DFT results

Formula, Symmetry, Functional, Remark, Net moment [μB/atom]
ScIrMo6O16, Immm, r2SCAN+U, the magnetic order is undecided, 0.42
Cs2Pd6B3, P-3, r²SCAN, -, 0.00
MgMoN2, P63/mmc, r2SCAN+rVV10, -, 0.00
Mg3V2O5, C2/m, r2SCAN+U, -, 0.00
Sc4RuPd3, P4/mmm, r²SCAN, -, 0.00
OsC2O2I2, P21/c, r2SCAN+rVV10, -, 0.00
WTcCo2B2, Pmc21, r²SCAN, -, 0.00
PrCoGe2, Cmcm, r²SCAN, 4f moments left out, 0.00
CuCoTe2, P3m1, r2SCAN+rVV10, -, 0.11
monoclinic InGaO3, C2/m, PBEsol, -, 0.00
ScTaW2C4, P63mc, r²SCAN, -, 0.00
Cd2ZnBeTe4, I-4, PBEsol, -, 0.00